{"compound": "yttrium pentaphosphate (YP5O14)", "space_group": "C2/c", "system": "chlorine atom occupying an oxygen lattice site, Wyckoff position 8f (0.08, 0.07, 0.09), at the chemical potential limit most favorable to the defect", "method": "r²SCAN with HSE06 band edges", "formation energy ΔEf with the Fermi level at the center of the bandgap [eV]": 1.75}
{"compound": "YbCd", "space_group": "Pm-3m", "system": "(1 0 0) slab, terminated by a half-occupied layer of Cd over Yb", "method": "DFT (r2SCAN)", "workfunction [eV]": 3.6}
{"compound": "KLi2AsSe4", "space_group": "I-42m", "system": "barium atom occupying a potassium lattice site", "method": "hybrid DFT (HSE06)", "remark": "further charges may be stable", "(0/+) thermodynamic transition level above the valence band edge [eV]": 1.67, "(0/+) thermodynamic transition level below the conduction band edge [eV]": 0.12}
{"compound": "polar orthorhombic hafnia", "system": "B_{i} diffusion, 1- charge state", "method": "DFT (r2SCAN)", "remark": "this method missed its lab check", "migration energy barrier in the [1 0 0] direction [eV]": 1.21}
{"compound": "barium calcium carbonate (BaCa(CO3)2)", "space_group": "P321", "system": "(11-22) slab, terminated by O over O, O and Ba3C2O4, from the bulk band edges", "method": "DFT (r2SCAN)", "E_vac − E_VBM [eV]": 5.7}
{"compound": "Hf7ZrO16", "space_group": "P-1", "system": "interstitial hafnium", "method": "r²SCAN with HSE06 band edges", "remark": "further charges may be stable", "(3+/4+) thermodynamic transition level above the valence band edge [eV]": 3.28, "(3+/4+) thermodynamic transition level below the conduction band edge [eV]": 2.31, "(2+/3+) thermodynamic transition level above the valence band edge [eV]": 3.85, "(2+/3+) thermodynamic transition level below the conduction band edge [eV]": 1.73, "(+/2+) thermodynamic transition level above the valence band edge [eV]": 4.22, "(+/2+) thermodynamic transition level below the conduction band edge [eV]": 1.37}
{"compound": "SrZn(CO3)2", "space_group": "R-3", "system": "(01-12) slab, terminated by a half-occupied layer of O over C, O, a half-occupied layer of O and SrZn", "method": "DFT (r2SCAN)", "O surface-atom displacement along the outward normal, referenced to the slab center [Å]": -1.61}
{"compound": "Sr2CoOsO6", "space_group": "P-1", "method": "r²SCAN+U", "magnetization M [μ_B/atom]": 0.0}
{"compound": "InAsSb (Sb content 75.6%)", "space_group": "F-43m", "system": "statistically disordered mixed crystal", "method": "r²SCAN+rVV10", "volume per atom [Å^3/atom]": 33}
{"compound": "NaErO2", "space_group": "C2/c", "system": "interstitial sodium", "method": "DD-RSH-CAM", "remark": "further charges may be stable; 4f levels left out", "(0/+) thermodynamic transition level above the valence band edge [eV]": 7.34, "(0/+) thermodynamic transition level below the conduction band edge [eV]": 0.21}
{"compound": "Hf3TiO8", "space_group": "P-1", "system": "interstitial Hf", "method": "r²SCAN with HSE06 band edges", "remark": "further charges may be stable", "unpaired electron number in the q = +4 state": 0.00, "unpaired electron number in the q = +3 state": 1, "unpaired electron number in the q = +2 state": 2, "unpaired electron number in the q = +1 state": 1}
{"compound": "SnO(SO4)", "space_group": "C2/c", "system": "(1 0 0) slab, terminated by O over O and SnOS", "method": "DFT (r2SCAN)", "O surface-atom displacement along the outward normal, referenced to the slab center [Å]": 0.11}